DFT results

compound & space group & case & functional & remark & result \\
\hline
am-InGaZnO$_4$ & - & In atom (bonded to 6 O at 2.11 to 2.56 Å), no defects, quench #5 & HSE06 on r2SCAN geometries & such values missed their lab check, which had only other elements; a learned potential made the glass & ¹¹⁵In C_Q 150 MHz \\
gas-phase reaction TaH5 + NH3 → TaH4(NH2) + H2 & - & - & transition-state theory on r2SCAN-D4//ωB97M-V & not checked against measurements; the reactants first form a complex; the barrier from the reactants' complex may be much higher; at the collision or kT/h limit & log10 of the pseudo-first-order rate constant in s⁻¹ at 100 Pa of co-reactant and 200 °C 7.0; log10 of the pseudo-first-order rate constant in s⁻¹ at 100 Pa of co-reactant and 300 °C 6.9 \\
AlMe2Cl adsorbed on α-quartz SiO2(10-10) with 7.6 vicinal silanols per nm² & - & adsorbed without dissociation, 0.76/nm² & RPBE-D3//r2SCAN+rVV10 & the same calculation in r2SCAN+rVV10 missed its lab check; counts from the monomer, though the vapour can be largely dimers & binding energy to the surface (negative if bound) -1.12 eV \\
4H-SiC & P63mc & P on Si's site next to a vacancy of C, 4H polytype, charge +2, spin 1/2, on the quasi-cubic site of C and the quasi-cubic site of Si, about C3v symmetry, nucleus: C with 1 P at 1.81 Å and 3 Si at 1.91 to 1.93 Å, 1.81 Å from the atom with the most spin, mean of 3 alike & hybrid DFT (HSE06) & - & ¹³C isotropic hyperfine parameter a$_{iso}$ 20.9 MHz; dipolar part of the ¹³C hyperfine interaction, (A∥ − A$_{iso}$)/2 5.21 MHz; site spin magnetisation (Voronoi-cell integration) 0.050 electrons; N$_s$↑ − N$_s$↓ in the atom's PAW sphere 0.004 electrons; site-projected net spin of p character (PAW sphere) 0.024 electrons \\
interstitial molecular O$_2$ in amorphous In-Ga-Zn-O with In:Ga:Zn of 5:1:6 & - & at a site beside a void where it rests at charge 0 as a triplet O2 molecule, with O bonded to Zn at 2.41 Å, and O bonded to Zn at 2.44 Å, Zn at 2.47 Å & DD-PBE0 & a learned potential made the glass; not checked against measurements, and a related check on crystals missed; one site in one model & effective correlation energy U_eff 0.58 eV \\
unpassivated a-HfO$_2$ slab without adsorbates & - & MoCl5 adsorbed on a full inhibitor layer of aniline (bound by aniline → C6H6N* + H*; 1.7 per nm²), less one molecule per cell,, 1.19 nm² periodic slab model & transition-state theory on rev-vdW-DF2//r2SCAN+rVV10 & not checked against measurements; one patch of a glass that a learned potential made; the reference layer relaxed to a lower form; with estimated vibrations & Arrhenius E$_a$ for molecular desorption at 400 °C 2.37 eV; log10 of the molecular desorption rate constant in s⁻¹ at 250 °C -6.0; log10 of the molecular desorption rate constant in s⁻¹ at 400 °C -0.9; log10 of the molecular desorption rate constant in s⁻¹ at 550 °C 2.3 \\
a 4-layer stack of WSe2 in AbA BcB CaC AcA stacking & - & sites lettered from the bottom, anions in capitals & rev-vdW-DF2 with spin-orbit coupling & not checked against measurements & zone-center VBM energy with the top-side vacuum level set to zero -5.074 eV; fraction of the VBM state localized on layer 1 from the bottom 5 %; fraction of the VBM state localized on layer 2 from the bottom 31 %; fraction of the VBM state localized on layer 3 from the bottom 50 %; fraction of the VBM state localized on layer 4 from the bottom 15 %; conduction band edge at a fraction 0.56 of the path from Γ to K with respect to the vacuum level above the slab -4.137 eV \\
Ru(0001), with a quarter layer of O in hcp hollows (2×2) & - & surface O atom (bonded to Ru, and to Si of the adsorbate; 0.9 Å above the adsorbate-free surface's top heavy atom) beside reacted SiI4 (split into ISi (on O and Ru) and 3 × I (on Ru)), coverage 0.99 per nm² & PBEsol ΔSCF on r2SCAN+rVV10 geometries & its lab check passed, but had no case like this; other products may be lower & O 1s XPS peak position on a Fermi-referenced binding-energy scale calibrated with one measured line 529.58 eV \\
copper & Fm$\bar{3}$m, no. 225 & interstitial B atom (B$_{\mathrm{i}}$) & DFT (PBEsol) & not checked against measurements & relative formation energy of B (most stable site = 0) 0.00 eV \\
two-atom system of uncharged Li and W in free space & - & lowest-energy state found, ratio of the interatomic potential to the unscreened nuclear repulsion & scalar-relativistic r2SCAN & not checked against measurements & screening function φ(0.4 Å) 0.0872; screening function φ(0.45 Å) 0.0704; screening function φ(0.5 Å) 0.0571; screening function φ(0.6 Å) 0.0386 \\
oxygen-deficient Gd-doped rutile TiO$_2$ (2 Ti-site Gd and 1 O vacancy in 12 f.u.) & - & lowest-energy config. found, stress σ = 0, s.g. P1 & r2SCAN+rVV10 & not checked against measurements; the rutile cell is partly reconstructed; the rutile cell can't hold a distortion that may lower it; 4f levels left out & VBM O fraction 0.98; Ti contribution to the conduction band minimum 0.89; O contribution to the conduction band minimum 0.09 \\
ordered Hf$_{0.5}$Zr$_{0.5}$O$_2$ & Pc, no. 7 & O self-interstitial (O$_{\mathrm{i}}$), polar orthorhombic phase, Hf and Zr in alternate (001) planes, charge 0, on the O site with 2 Zr at 2.04 to 2.16 Å and 1 Hf at 2.13 Å, atom: O with 1 O at 1.46 Å, 2 Zr at 2.08 to 2.13 Å and 1 Hf at 2.73 Å, bonded to the defect's own O & HSE06 ΔSCF on r2SCAN geometries & such values missed their lab check & O 1s XPS chemical shift vs. the equivalent site in the defect-free crystal 2.61 eV; ΔE$_B$(O 1s) relative to the perfect-crystal O site average 2.37 eV \\
clean GaN(000$\bar{1}$)-(2×2) with Ga adatoms & - & reaction C3H8(g) → CH(CH3)2* + H* (dissociative adsorption; CH(CH3)2 goes to the Ga adatom and H to the N rest atom) at an adatom and the nearest rest atom (bare Ga and bare N), 1.05 nm² simulation cell & HSE06-D3(BJ)//r2SCAN+rVV10 & not checked against measurements & E$_{ads}$ before reaction (negative = bound) -0.54 eV; reaction energy relative to the separated reactants -2.81 eV \\
transition state of the gas-phase reaction HfCpCl3 + SiH(OSiH3)3 → Hf(Si(OSiH3)3)CpCl2 + HCl & - & singlet path; second reactant: a molecular model of a hydride; surface modeled: silica & ωB97X-D3(BJ) & another of the model's groups binds in the highest saddle, which may lie too low & d(Hf–Cl) of the breaking bond 2.75 Å; MBO of the breaking Hf–Cl bond 0.47; d(H–Si) of the breaking bond 2.13 Å; MBO of the breaking H–Si bond 0.08; length of the developing hafnium–silicon bond 2.78 Å; Mayer bond order of the incipient Hf···Si bond 0.83 \\
amorphous phase of In-Ga-Zn-O with 3:1:2 cation stoichiometry & - & O atom (bonded to 2 In and 1 Zn; 2.78 Å from the defect) at interstitial H (charge -1; as H on metal; nearest metals Zn at 1.8 Å, In at 1.9 Å, Zn at 2.5 Å, In at 2.7 Å and Ga at 3.3 Å) & DFT (r2SCAN) & not checked against measurements; a learned potential made the glass; usually not the lowest form at this charge; includes a lasting rearrangement of the glass; without the cell's charged background, about 0.2 eV higher per unit of positive charge; with the core hole its sign may differ & initial-state ΔBE(O 1s) vs. the O mean in the defect-free film -0.40 eV; initial-state ΔBE(O 1s) vs. the same atom without the defect -0.03 eV \\
β-Si3N4(0001) with 6.0 F and 6.0 NH per nm² & - & O atom (in C4H12HfO4; bonded to C and Hf, and to Si of the surface) of reacted Hf(OMe)4 (turned into C4H12FHfO4 (with F from the slab, on Si)), coverage 0.67 per nm² & HSE06 ΔSCF on r2SCAN+rVV10 geometries & its lab check passed, but had no case like this; other products may be lower & O 1s core-electron binding energy (CEBE) from the adsorbate-free substrate's vacuum level on a scale anchored to one measured line 538.27 eV \\
AlCl/IrAl(110), Al/Ir-terminated surface & - & periodic surface cell of 1.02 square nanometres & RPBE//rev-vdW-DF2 & not checked against measurements; the surface itself rearranges; a forced packing, past saturation & E$_{ads}$ per adsorbate at 10.8 nm⁻² (average, negative = bound) -1.73 eV \\
gallium arsenide & - & vacancy–H defect pair (V$_{\mathrm{Ga}}$–H$_{\mathrm{i}}$), defect charge of -2 & DFT (r2SCAN) & such values missed their lab check, which had only other elements; one k-point can split like atoms by about 0.3 eV & initial-state Ga 2p core-level binding-energy shift relative to the perfect crystal, averaged over 3 atoms 3.6 Å from the defect center -0.36 eV; initial-state Ga 2p core-level binding-energy shift relative to the perfect crystal, averaged over 6 atoms 4.0 Å from the defect center -0.60 eV; initial-state Ga 2p core-level binding-energy shift relative to the perfect crystal, averaged over 3 atoms 4.4 Å from the defect center -0.60 eV \\
the reaction N2* → 2 N* on Mo(110) precovered with 7.1 NH per nm² & - & 1.12 nm² cell & harmonic transition-state theory on RPBE//rev-vdW-DF2 & the layer has a lower arrangement that the search missed; the layer rearranges into a higher form than its reference, and a lower one may exist; the search may have missed a lower arrangement of the layer & log10(k$_f$/s⁻¹) at 200 °C 5.7; log10(k$_f$/s⁻¹) at 300 °C 7.0; log10(k$_f$/s⁻¹) at 400 °C 7.9; base-10 logarithm of the per-site reverse rate constant in s⁻¹ at 300 °C and unit coverages -9.7 \\
CH2 adsorbed on Ir(111), with a quarter layer of O in fcc hollows (2×2) & - & coverage 0.98 per nm², intact & rev-vdW-DF2 & not checked against measurements; partly dissociated, with a bond stretched by over 18%; at best metastable, as a reacted form is lower in r2SCAN+rVV10 & binding energy to the surface (negative if bound) -4.21 eV \\
amorphous In-Zn oxide (In:Zn = 1:5) & - & O atom (bonded to 2 In and 2 Zn; 3.11 Å from the defect) at an O vacancy holding one H (charge -1; as H on metal; the missing O was bonded to 3 In; nearest metals In at 2.1 Å, In at 2.1 Å, In at 2.3 Å, In at 3.5 Å and Zn at 3.5 Å) & LAK on r2SCAN geometries & such values missed their lab check; a learned potential made the glass; it may ionize in a larger cell; metals trap two of the electrons, and in HSE06 such forms are almost never as stable as charge +1; the sign means little, as η is near 1 & ¹⁷O quadrupolar coupling constant C_Q -1.51 MHz \\
amorphous phase of In-Ga-Zn-O with 10:1:1 cation stoichiometry & - & O atom (bonded to 4 In; 2.76 Å from the defect) at an O vacancy holding two H (charge 0; as two H on metals; the missing O was bonded to 4 In; nearest metals In at 2.1 Å, In at 2.2 Å, In at 2.3 Å, In at 2.3 Å and In at 3.4 Å) & DFT (r2SCAN) & such values missed their lab check; a learned potential made the glass & ¹⁷O quadrupolar coupling constant C_Q 1.86 MHz; asymmetry η$_Q$ of the quadrupole coupling tensor 0.39 \\
aqueous cleavage of the Ge-Ge bond of Ge(GeH3)(OH)2-GeH3 (a cluster model of germanium) by acid hydrolysis with H3O⁺ & - & plus 3 explicit H2O, etchant conc. 1 M, proceeding associatively on a path other than the lowest found & ωB97M-V/C-PCM//B3LYP-D4 & this method missed its lab check; probably too high, as the hydronium must stay beside the bond; ωB97M-V's barriers for Ge and SiGe are far above those from measured etch rates & overall free-energy barrier ΔG‡ (25 °C, largest climb from the reactants or any earlier minimum) 196.7 kJ mol⁻¹ \\
ZrO$_2$ (polar orthorhombic Pca2₁) doped with La on 6.25% of the cation sublattice and charge-balanced by vacancies on 1.56% of O sites & - & (001) film with ε$_{xx}$ = ε$_{yy}$ = -1% in the film plane, one quasirandom Zr$_{30}$La$_2$O$_{63}$ supercell, monodomain, index 1 for the long axis, index 3 for the polarization direction relative to fluorite & r2SCAN+rVV10 & not checked against measurements & elastic tensor component C$_{11}$ 375 GPa; elastic tensor component C$_{22}$ 353 GPa; elastic tensor component C$_{33}$ 367 GPa; elastic tensor component C$_{23}$ 129 GPa; elastic tensor component C$_{13}$ 121 GPa; elastic tensor component C$_{12}$ 156 GPa \\
TiN(100) (clean surface) & - & reaction RuO4 → RuO3* + O* at a full inhibitor layer of acetylacetone (enol) (bound by Hacac → C5H7O2* + ½ H2; 3.4 per nm²), less one molecule per cell,, 1.78 nm² periodic slab model & rev-vdW-DF2//r2SCAN+rVV10 & not checked against measurements; its electronic state is in doubt; other bonds change too & reaction energy from the separated reactants to the adsorbed products -6.09 eV \\
gaseous Mo(iBu)F5 & - & - & PBE0-D3(BJ) & - & Mo-C bond length (central atom to ligand) 2.117 Å; min. d(Mo-F) (central atom–ligand) 1.837 Å; longest Mo–F coordination distance at the Mo center 1.857 Å; IAO charge on the central Mo 2.15 e; QTAIM charge on the central Mo 2.91 e \\
process BI(g) + e⁻ → B(g) + I⁺(g) + 2e⁻ & - & - & ωB97M-V//ωB97X-D3(BJ) & not checked against measurements & 0 K thermochemical threshold energy 13.68 eV \\
Ge(100)-(2×1) with one OH and one H on each dimer (OH all on the same side of the row) and adsorbed BCl$_3$ & - & coverage 0.78 per nm², reacted: split into BOHCl2 (with OH from the surface, unbound) and Cl (on Ge), 1 B-Cl bond opened & HSE06-D3//r2SCAN+rVV10 & not checked against measurements; other products may be lower & ΔE$_{ads}$, reactive, from the gas phase (exothermic < 0) -1.95 eV \\
interstitial O in amorphous In-Ga-Zn oxide (In:Ga:Zn = 3:1:1) & - & at a site where it rests at charge 0 as a peroxide ion, with O bonded to In at 2.16 Å, In at 2.26 Å, In at 2.42 Å, and O bonded to In at 2.23 Å, In at 2.30 Å, In at 2.35 Å & hybrid DFT (HSE06) & a learned potential made the glass; not checked against measurements, and a related check on crystals missed; one site in one model & (0/2-) CTL above the VBM 1.88 eV \\
non-crystalline Al$_2$O$_3$ with 7.2 surface OH groups per square nanometer & - & reaction SiMe2(C2H4CF3)(NMe2) → SiMe2(C2H4CF3)* + NMe2* (SiMe2(C2H4CF3)(NMe2) = (dimethylamino)dimethyl(3,3,3-trifluoropropyl)silane), at a gas pressure of 10 Pa, in a 1.11 nm² simulation cell & transition-state theory on optB88-vdW//r2SCAN+rVV10 & r2SCAN+rVV10 missed its lab check on sticking probabilities; crowded by its periodic images; one patch of a glass that a learned potential made; other bonds change too; the product can fall back, so it assumes a further step that takes 1 s; the slab has a lower form; with estimated vibrations & base-10 logarithm of the per-site net rate in s⁻¹ at 150 °C, assuming no competing reactions -18.5; base-10 logarithm of the per-site net rate in s⁻¹ at 250 °C, assuming no competing reactions -18.2; base-10 logarithm of the per-site net rate in s⁻¹ at 350 °C, assuming no competing reactions -18.3; base-10 logarithm of the per-site net rate in s⁻¹ at 450 °C, assuming no competing reactions -18.3 \\
F on Se's site in free-standing monolayer 1T-PtSe2 & - & - & hybrid DFT (HSE06) & - & preferred charge state when the Fermi level lies at the middle of the band gap 0.00 e; highest stable charge state 1 e; lowest accessible stable charge state q -1 e \\
Ca-alloyed SrHfO$_3$ perovskite with 2 Ca on the Sr sublattice per 8 formula units & - & single SQS, zero stress, space group P21/m & r2SCAN+rVV10 & not checked against measurements & maximum deviation of oxygen from its ideal crystallographic position 0.55 Å \\